Relaxed structures from a DFT study of a free-standing (100) film of 6 cation layers cut from rutile (P42/mnm) TiO2; 2×2 cell, with 1 × (3 O replaced by 2 N) on each face per 54 Å² cell

They can include metastable forms, forms that only their symmetry keeps from distorting, and reference structures, such as a clean host or a free molecule. Many lattices were held, and may come from another functional. Learned potentials proposed many of the starting structures, and made any amorphous part.

A film (4 N, 42 O and 24 Ti atoms), relaxed in r2SCAN+rVV10:
70
Lattice="5.9013 0 0 0 9.1678 0 0 0 27.6" pbc="T T F"
O 1.494 3.938 7.021
O 4.389 8.43 7.007
O 4.417 3.884 7.057
O 1.481 0.499 7.484
Ti 0.011 4.359 8.041
Ti 2.949 4.357 8.033
Ti 3.073 9.042 8.08
Ti 5.741 9.102 8.076
O 4.347 0.993 8.799
O 1.495 5.571 8.839
O 4.411 5.557 8.851
N 0.066 3.056 9.376
O 2.903 3.117 9.405
O 2.935 7.832 9.416
N 0.021 7.863 9.39
Ti 1.421 6.818 10.199
Ti 4.491 6.785 10.222
Ti 4.514 2.353 10.373
Ti 1.47 2.43 10.576
O 2.905 1.28 11.125
O 0.012 1.337 11.197
O 2.956 5.978 11.206
O 5.9 5.953 11.174
O 4.405 3.702 11.743
O 1.478 3.732 11.806
O 1.466 8.219 11.803
O 4.426 8.237 11.779
Ti 2.986 4.762 12.593
Ti 2.944 9.103 12.555
Ti 5.898 9.076 12.658
Ti 0.008 4.664 12.779
O 1.468 0.96 13.489
O 4.42 0.956 13.487
O 1.474 5.561 13.525
O 4.426 5.571 13.525
O 2.95 3.262 14.039
O 5.891 3.269 14.043
O 2.948 7.845 14.13
O 5.896 7.862 14.135
Ti 1.552 2.269 14.845
Ti 4.359 2.282 14.82
Ti 4.399 6.917 15.036
Ti 1.476 6.947 15.085
O 2.943 1.426 15.784
O 5.899 1.436 15.777
O 5.891 5.972 15.818
O 2.954 5.99 15.851
O 1.472 3.68 16.363
O 4.426 3.678 16.366
O 1.439 8.204 16.518
O 4.452 8.226 16.491
Ti 5.89 0.209 17.069
Ti 5.899 4.497 17.249
Ti 2.95 4.461 17.251
Ti 3.031 9.065 17.552
O 1.449 5.542 18.127
O 4.451 5.547 18.132
O 1.445 0.883 18.227
N 4.512 0.848 18.256
O 2.952 3.325 18.691
O 0.011 3.356 18.727
N 2.931 7.811 18.979
Ti 1.48 2.171 19.572
Ti 4.448 2.176 19.561
Ti 1.618 6.62 19.589
Ti 4.272 6.639 19.586
O 5.899 7.217 20.183
O 0.029 1.775 20.593
O 2.943 1.752 20.564
O 2.955 5.849 20.572

A film (4 N, 42 O and 24 Ti atoms), relaxed in r2SCAN+rVV10:
70
Lattice="5.9013 0 0 0 9.1678 0 0 0 27.6" pbc="T T F"
O 1.495 4.01 7.023
O 4.427 8.253 7.007
O 4.409 3.971 7.056
O 1.464 0.463 7.47
Ti 0.01 4.419 8.045
Ti 2.947 4.409 8.04
Ti 3.086 8.99 8.016
Ti 5.732 9.021 8.021
N 4.391 0.965 8.683
O 1.479 5.636 8.854
O 4.418 5.617 8.878
N 0.08 3.132 9.379
O 2.904 3.166 9.402
O 2.913 7.849 9.447
O 0.022 7.855 9.443
Ti 4.518 2.218 10.167
Ti 1.463 6.799 10.277
Ti 4.439 6.782 10.284
Ti 1.458 2.464 10.575
O 2.902 1.313 11.133
O 0.019 1.349 11.162
O 2.948 5.997 11.197
O 5.894 5.987 11.194
O 4.396 3.731 11.762
O 1.475 3.759 11.815
O 1.458 8.246 11.798
O 4.425 8.267 11.769
Ti 2.946 9.155 12.546
Ti 3.078 4.637 12.602
Ti 5.898 9.107 12.662
Ti 0.047 4.695 12.817
O 1.463 0.989 13.487
O 4.415 0.982 13.487
O 1.467 5.593 13.546
O 4.423 5.591 13.531
O 2.945 3.279 14.053
O 5.893 3.282 14.063
O 2.943 7.873 14.129
O 5.89 7.894 14.131
Ti 1.533 2.286 14.859
Ti 4.359 2.28 14.854
Ti 4.406 6.923 15.039
Ti 1.494 6.957 15.043
O 2.941 1.441 15.788
O 5.897 1.44 15.782
O 5.883 5.993 15.823
O 2.953 6.009 15.852
O 1.469 3.695 16.365
O 4.423 3.692 16.367
O 1.438 8.215 16.524
O 4.447 8.235 16.498
Ti 5.889 0.199 17.075
Ti 5.897 4.521 17.248
Ti 2.947 4.479 17.255
Ti 3.023 9.058 17.568
O 1.447 5.555 18.131
O 4.447 5.56 18.138
O 1.443 0.888 18.235
N 4.511 0.848 18.265
O 2.95 3.335 18.684
O 0.009 3.368 18.721
N 2.928 7.814 19.002
Ti 1.477 2.184 19.572
Ti 4.447 2.186 19.557
Ti 1.614 6.62 19.604
Ti 4.269 6.638 19.602
O 5.896 7.211 20.203
O 0.028 1.789 20.593
O 2.94 1.773 20.564
O 2.95 5.841 20.58

A film (4 N, 42 O and 24 Ti atoms), relaxed in r2SCAN+rVV10:
70
Lattice="5.9013 0 0 0 9.1678 0 0 0 27.6" pbc="T T F"
O 1.467 3.997 7.011
O 4.457 4.029 6.982
O 1.478 8.198 6.996
O 4.422 0.399 7.425
Ti 0.007 4.434 7.992
Ti 2.971 4.434 8.012
Ti 0.141 8.947 7.995
Ti 2.793 8.969 8
N 1.451 0.947 8.637
O 4.437 5.635 8.827
O 1.477 5.611 8.857
N 3.038 3.137 9.335
O 5.873 3.181 9.363
O 2.977 7.836 9.429
O 5.871 7.828 9.433
Ti 1.556 2.21 10.075
Ti 1.473 6.75 10.292
Ti 4.423 6.768 10.283
Ti 4.435 2.491 10.527
O 5.862 1.326 11.081
O 2.982 1.351 11.105
O 2.948 5.968 11.187
O 5.899 5.973 11.192
O 1.481 8.284 11.717
O 4.413 8.263 11.748
O 1.463 3.72 11.791
O 4.426 3.73 11.805
Ti 2.945 0.007 12.509
Ti 5.894 0.012 12.532
Ti 2.857 4.574 12.717
Ti 0.037 4.625 12.761
O 1.475 0.985 13.446
O 4.419 0.986 13.454
O 1.473 5.566 13.527
O 4.421 5.574 13.513
O 0.002 7.876 14.033
O 2.938 7.881 14.037
O 2.955 3.265 14.093
O 5.89 3.278 14.101
Ti 1.471 2.186 14.915
Ti 4.42 2.211 14.901
Ti 4.299 6.898 14.903
Ti 1.453 7.116 14.953
O 0.003 1.381 15.774
O 2.941 1.398 15.801
O 2.953 6.033 15.809
O 5.896 6.017 15.761
O 1.441 3.642 16.441
O 4.45 3.642 16.444
O 1.475 8.283 16.365
O 4.429 8.273 16.388
Ti 5.899 4.733 16.97
Ti 2.946 4.411 17.352
Ti 3.019 9.126 17.354
Ti 5.848 9.163 17.367
O 1.46 0.974 18.154
N 4.445 0.976 18.182
O 1.395 5.447 18.162
O 4.498 5.444 18.17
O 0.016 7.88 18.741
O 2.935 7.859 18.719
N 2.926 3.312 18.864
Ti 1.465 6.693 19.52
Ti 4.433 6.691 19.527
Ti 1.603 2.157 19.55
Ti 4.266 2.165 19.589
O 0.001 2.82 20.107
O 2.953 6.195 20.49
O 5.898 6.25 20.536
O 2.897 1.474 20.618

A film (4 N, 42 O and 24 Ti atoms), relaxed in r2SCAN+rVV10:
70
Lattice="5.9013 0 0 0 9.1678 0 0 0 27.8" pbc="T T F"
O 1.567 3.795 7.001
O 1.473 8.443 7.024
O 4.463 8.496 6.99
O 4.426 5.046 7.494
Ti 0.154 4.41 8.046
Ti 0.013 8.908 7.999
Ti 2.975 8.915 8.016
Ti 2.821 4.463 8.1
O 1.497 0.935 8.831
O 4.425 0.946 8.822
O 1.466 5.53 8.788
O 2.972 3.216 9.412
N 5.887 3.199 9.376
N 3.03 7.632 9.362
O 5.882 7.661 9.368
Ti 1.445 2.145 10.217
Ti 4.475 2.185 10.189
Ti 1.591 6.906 10.356
Ti 4.443 7 10.539
O 5.88 5.843 11.104
O 2.999 5.877 11.148
O 0.011 1.32 11.179
O 2.948 1.327 11.199
O 1.487 3.627 11.734
O 1.467 8.227 11.742
O 4.432 3.602 11.766
O 4.448 8.257 11.801
Ti 0.007 4.527 12.505
Ti 2.961 4.438 12.61
Ti 0.052 0.072 12.699
Ti 2.958 0.12 12.668
O 1.489 0.915 13.526
O 4.443 0.932 13.497
O 1.484 5.501 13.459
O 4.434 5.491 13.487
O 2.941 3.208 14.041
O 0.032 3.25 14.089
O 0.002 7.785 14.055
O 2.971 7.782 14.055
Ti 4.404 6.845 14.805
Ti 1.407 6.749 14.851
Ti 4.47 2.401 15.011
Ti 1.461 2.415 15.063
O 2.987 1.337 15.843
N 5.895 1.397 15.833
O 0.043 5.912 15.822
O 2.937 5.991 15.839
O 4.348 3.666 16.38
O 1.478 8.196 16.364
O 4.472 8.186 16.367
O 1.572 3.608 16.472
Ti 0.05 0.098 17.036
Ti 2.968 9.071 17.048
Ti 3 4.789 17.221
Ti 5.875 4.612 17.421
O 1.542 0.869 18.147
O 4.447 5.441 18.167
O 4.538 0.507 18.361
O 5.711 3.005 18.491
N 1.521 5.185 18.478
O 2.812 7.793 18.594
Ti 1.389 2.38 19.212
O 3.149 2.891 19.57
Ti 1.675 6.714 19.562
Ti 4.583 1.79 19.758
O 0.032 7.497 19.791
Ti 4.152 7.99 19.962
O 0.403 1.852 20.58
O 3.961 0.395 20.81
O 3.025 6.81 20.807

A film (4 N, 42 O and 24 Ti atoms), relaxed in r2SCAN+rVV10:
70
Lattice="5.9013 0 0 0 9.1678 0 0 0 27.6" pbc="T T F"
O 1.557 3.808 7.004
O 4.457 8.548 7.035
O 1.465 8.495 7.069
O 4.419 5.052 7.46
Ti 0.145 4.44 8.037
Ti 0.007 8.954 8.05
Ti 2.814 4.494 8.087
Ti 2.967 8.955 8.066
O 1.457 5.569 8.764
O 1.493 0.98 8.888
O 4.415 0.992 8.869
O 2.964 3.276 9.426
N 5.877 3.256 9.393
N 3.033 7.638 9.381
O 5.87 7.686 9.396
Ti 1.428 2.236 10.248
Ti 4.462 2.251 10.216
Ti 1.585 6.9 10.35
Ti 4.444 6.988 10.58
O 5.88 5.858 11.123
O 2.945 1.37 11.217
O 5.899 1.373 11.196
O 2.977 5.899 11.18
O 1.46 8.271 11.741
O 1.489 3.648 11.78
O 4.413 3.625 11.804
O 4.44 8.287 11.811
Ti 2.939 0.15 12.627
Ti 5.87 4.541 12.618
Ti 0.057 0.1 12.656
Ti 2.95 4.468 12.673
O 1.477 0.94 13.523
O 4.436 0.953 13.505
O 1.469 5.539 13.494
O 4.441 5.524 13.506
O 0.003 7.829 14.044
O 2.946 7.817 14.044
O 0.023 3.234 14.121
O 2.939 3.243 14.125
Ti 1.434 6.863 14.825
Ti 4.414 6.983 14.88
Ti 4.431 2.236 15.01
Ti 1.459 2.352 15.09
O 2.968 1.35 15.797
O 5.889 1.369 15.829
O 0.026 5.948 15.833
O 2.942 5.981 15.77
O 4.438 8.213 16.343
O 1.48 8.216 16.37
O 1.515 3.581 16.518
O 4.39 3.626 16.453
Ti 2.95 4.756 17.072
Ti 5.799 4.665 17.271
Ti 0.048 9.032 17.299
Ti 2.902 9.098 17.328
O 4.418 0.948 18.133
N 1.497 0.938 18.16
O 1.505 5.414 18.225
N 4.355 5.391 18.228
O 5.89 7.849 18.72
O 2.963 7.868 18.737
O 0.011 3.268 18.797
Ti 1.334 2.127 19.505
Ti 4.568 2.162 19.459
Ti 1.475 6.694 19.579
Ti 4.411 6.704 19.565
O 2.965 2.757 20.062
O 5.833 1.487 20.546
O 0.013 6.245 20.563
O 2.927 6.287 20.596

A film (4 N, 42 O and 24 Ti atoms), relaxed in r2SCAN+rVV10:
70
Lattice="5.9013 0 0 0 9.1678 0 0 0 27.9" pbc="T T F"
O 5.769 2.476 6.997
O 4.534 8.979 7.15
O 1.902 4.611 7.257
Ti 5.723 0.985 8
Ti 0.282 3.991 8.006
O 4.729 4.992 8.062
O 1.569 0.375 8.165
Ti 3.229 8.777 8.39
Ti 2.94 5.025 8.637
N 3.024 7.021 9.275
O 4.301 0.743 9.375
O 0.105 2.654 9.414
O 1.273 4.923 9.641
O 3.203 3.309 9.691
O 0.009 7.47 9.709
Ti 1.344 6.641 10.558
Ti 1.575 2.696 10.704
Ti 4.399 2.25 10.754
Ti 4.442 6.953 10.81
O 2.879 1.444 11.432
O 0.096 1.43 11.491
O 3.028 5.922 11.599
O 5.797 5.94 11.645
O 4.399 8.372 11.94
O 1.504 8.26 11.978
O 4.462 3.611 12.111
N 1.47 3.719 12.135
Ti 0.034 0.156 12.842
Ti 2.861 9.152 12.929
Ti 2.939 4.635 13.04
Ti 5.891 4.523 13.068
O 4.439 0.948 13.749
O 1.475 0.919 13.785
O 1.485 5.542 13.899
O 4.426 5.51 13.946
O 2.956 7.839 14.335
O 5.893 7.82 14.335
O 2.952 3.21 14.448
O 0.019 3.218 14.47
Ti 4.407 2.2 15.243
Ti 1.395 6.93 15.217
Ti 4.434 6.996 15.223
Ti 1.479 2.305 15.418
O 2.973 1.323 16.114
O 5.893 1.344 16.138
O 2.932 6.03 16.123
O 0.03 5.991 16.178
O 1.485 8.245 16.691
O 4.438 8.233 16.682
O 1.514 3.57 16.822
O 4.398 3.625 16.753
Ti 2.947 4.748 17.362
Ti 5.782 4.627 17.6
Ti 0.045 9.075 17.633
Ti 2.918 9.106 17.67
N 1.504 0.952 18.501
O 4.419 0.964 18.471
O 1.51 5.397 18.541
N 4.352 5.374 18.546
O 5.894 7.851 19.034
O 0.013 3.271 19.136
O 2.964 7.865 19.053
Ti 4.567 2.174 19.808
Ti 1.337 2.132 19.852
Ti 1.474 6.679 19.883
Ti 4.415 6.694 19.877
O 2.965 2.748 20.429
O 5.829 1.495 20.89
O 0.013 6.229 20.871
O 2.929 6.281 20.903
